In4As3Se (space group I-42m)
functional: r2SCAN+rVV10
bulk modulus: 50 GPa